First-principles data

BN (space group F-43m), C on N's site at the intrinsic stacking fault on (111), charge -1 | r²SCAN (remark: not checked against measurements) | dopant segregation energy at the site closest to the fault plane, taken from the side of the polar fault with the lower dopant energy, negative values meaning segregation is favored: 0.021 eV | dopant segregation energy at the most favorable site near the fault, taken from the side of the polar fault with the lower dopant energy, negative values meaning segregation is favored: -0.027 eV
InN (space group P63mc), Sb on N's site at the I2 stacking fault on (0001), charge 0 | r²SCAN (remark: not checked against measurements) | E_seg at the site nearest the fault plane, negative for binding: -0.202 eV | Δγ per 1% of sites (dilute random solution estimate): -2.2 mJ/m²
GaN (space group F-43m), Cd on Ga's site at the intrinsic stacking fault on (111), charge -1 | PBEsol on r²SCAN geometries (remark: not checked against measurements) | dopant segregation energy at the site closest to the fault plane, taken from the side of the polar fault with the lower dopant energy, negative values meaning segregation is favored: 0.102 eV | dopant segregation energy at the most favorable site near the fault, taken from the side of the polar fault with the lower dopant energy, negative values meaning segregation is favored: -0.005 eV
IrSi(011) slab with one Al atom substituted at the Ir site 0.8 Å below its Si-terminated surface, axes b < a < c | BEEF-vdW on rescaled rev-vdW-DF2 geometries (remark: the same calculation in rev-vdW-DF2 missed its lab check on pure metals; reference state: a whole plane shifted sideways, so it may depend on the slab's size) | solute segregation energy (zero at the corresponding site 3.5 Å deep, negative where this site is more stable): -0.21 eV
Cu (space group Fm-3m, cubic), Sb on Cu's site at the coherent twin boundary on (111) | RPBE on r²SCAN geometries (remark: not checked against measurements) | E_seg at the site nearest the fault plane, negative for binding: -0.062 eV
Rh (space group Fm-3m, cubic), Sb on Rh's site at the coherent twin boundary on (111) | r²SCAN (remark: not checked against measurements) | E_seg at the site nearest the fault plane, negative for binding: -0.035 eV | E_seg at the most stable site near the fault, negative for binding: -0.055 eV
TeZn (space group F-43m, cubic), Mn on Zn's site at the intrinsic stacking fault on (111), charge 0 | PBEsol on r²SCAN geometries (remark: not checked against measurements) | E_seg at the site nearest the fault plane, negative for binding: -0.017 eV
Al (space group Fm-3m, cubic), Au on Al's site at the coherent twin boundary on (111) | PBEsol on rescaled r²SCAN geometries (VASP) (remark: not checked against measurements) | E_seg at the site nearest the fault plane, negative for binding: -0.018 eV
CdS (space group P6_3mc, hexagonal), interstitial H at the I2 stacking fault on (0001), charge +1 | r²SCAN (remark: not checked against measurements) | minimum segregation energy over sites in the planar fault, for the side of the polar fault on which the defect has the lower energy, negative if bound to the fault: 0.003 eV | dopant segregation energy at the most favorable site near the fault, taken from the side of the polar fault with the lower dopant energy, negative values meaning segregation is favored: -0.012 eV
Nb (space group Im-3m, cubic), As on Nb's site at the coherent twin boundary on (112), after sliding sideways from the ideal structure | PBEsol on r²SCAN geometries (remark: not checked against measurements; the reference site may not be converged) | E_seg at the site nearest the fault plane, negative for binding: -0.142 eV
IrAl (space group Pm-3m), Pt on Al's site at the antiphase boundary on (110), with a shift of 1/2[1-11], after sliding sideways from the ideal structure | RPBE on r²SCAN geometries (remark: not checked against measurements; the reference site may not be converged) | E_seg at the site nearest the fault plane, negative for binding: -0.291 eV
Mo (space group Im-3m, cubic), Si on Mo's site at the coherent twin boundary on (112) | r²SCAN (remark: not checked against measurements) | E_seg at the site nearest the fault plane, negative for binding: -0.015 eV | E_seg at the most stable site near the fault, negative for binding: -0.190 eV
Si in place of one Rh atom 0.5 Å below the Si-terminated MnP-type RhSi(011) surface, axes b < a < c, Si relaxes off the site | RPBE on rescaled rev-vdW-DF2 geometries (remark: the same calculation in rev-vdW-DF2 missed its lab check on pure metals; reference state: a whole plane shifted sideways, so it may depend on the slab's size) | solute segregation energy (zero at the corresponding site 3.3 Å deep, negative where this site is more stable): -0.44 eV
Pt in place of one Ni atom 0.7 Å below the Ni-terminated δ-Ni2Si(100) surface, axes b < a < c | r²SCAN+rVV10 on rescaled rev-vdW-DF2 geometries (remark: the same calculation in rev-vdW-DF2 missed its lab check on pure metals) | solute segregation energy (zero at the corresponding site 3.8 Å deep, negative where this site is more stable): -0.55 eV
Si (space group Fd-3m), interstitial Au at the intrinsic stacking fault on (111), charge +1 | HSE06 on r²SCAN geometries (VASP) (remark: not checked against measurements) | defect–fault interaction energy at the energetically preferred fault site, negative if attractive: -0.256 eV
CSi (space group P6_3mc, hexagonal), P on Si's site at the stacking fault (4,1) on (0001), 4H polytype, Zhdanov numbers counted towards the Si face, charge +1 | HSE06 on r²SCAN geometries (VASP) (remark: not checked against measurements; uncertain by about 0.005 eV from the potential step across the fault) | energy change on moving the guest from a bulk cubic site on its lower-energy side of the polar fault to the site nearest the fault plane (negative if bound): 0.103 eV | energy change on moving the guest from a bulk cubic site on its lower-energy side of the polar fault to the lowest-energy site near the fault (negative if bound): -0.004 eV
Ni in place of one Si atom 0.6 Å below the Co/Si-terminated CoSi(100) surface | r²SCAN+rVV10 on rescaled rev-vdW-DF2 geometries (remark: the same calculation in rev-vdW-DF2 missed its lab check on pure metals; the slab may have a lower magnetic state) | solute segregation energy (zero at the corresponding site 4.4 Å deep, negative where this site is more stable): -0.04 eV
Ta (space group Im-3m, cubic), Mg on Ta's site at the coherent twin boundary on (112), after sliding sideways from the ideal structure | RPBE on r²SCAN geometries (remark: not checked against measurements; the reference site may not be converged) | E_seg at the site nearest the fault plane, negative for binding: -0.086 eV
NiAl (space group Pm-3m), Fe on Ni's site at the antiphase boundary on (110), with a shift of 1/2[1-11], after sliding sideways from the ideal structure | r²SCAN (remark: not checked against measurements) | E_seg at the site nearest the fault plane, negative for binding: 0.130 eV | E_seg at the most stable site near the fault, negative for binding: -0.004 eV
AsIn (space group F-43m, cubic), Ge on In's site at the intrinsic stacking fault on (111), charge +1 | r²SCAN (VASP) (remark: not checked against measurements; uncertain by about 0.005 eV from the potential step across the fault) | dopant segregation energy at the site closest to the fault plane, taken from the side of the polar fault with the lower dopant energy, negative values meaning segregation is favored: 0.030 eV | dopant segregation energy at the most favorable site near the fault, taken from the side of the polar fault with the lower dopant energy, negative values meaning segregation is favored: 0.001 eV
InP (space group F-43m), Zr on In's site at the intrinsic stacking fault on (111), charge +1 | HSE06 on r²SCAN geometries (VASP) (remark: not checked against measurements; uncertain by about 0.005 eV from the potential step across the fault) | dopant segregation energy at the site closest to the fault plane, taken from the side of the polar fault with the lower dopant energy, negative values meaning segregation is favored: -0.067 eV
AsGa (space group F-43m, cubic), Y on Ga's site at the extrinsic stacking fault on (111), charge 0 | r²SCAN (VASP) (remark: not checked against measurements) | E_seg at the site nearest the fault plane, negative for binding: -0.129 eV | change in the fault energy per 1% of sites (of the Ga sites, estimated for a dilute random solution): -3.8 mJ/m²
GaSb (space group F-43m, cubic), C on Sb's site at the intrinsic stacking fault on (111), charge -1 | r²SCAN (remark: not checked against measurements) | dopant segregation energy at the site closest to the fault plane, taken from the side of the polar fault with the lower dopant energy, negative values meaning segregation is favored: 0.088 eV | dopant segregation energy at the most favorable site near the fault, taken from the side of the polar fault with the lower dopant energy, negative values meaning segregation is favored: 0.030 eV
Ru (space group P6_3/mmc, hexagonal), Ni on Ru's site at the top of the slip by 1/3[1-100] on (0001) | r²SCAN (remark: not checked against measurements; the reference site may not be converged) | E_seg at the site nearest the fault plane, negative for binding: -0.351 eV | Δγ per 1% of sites (dilute random solution estimate): -16.6 mJ/m²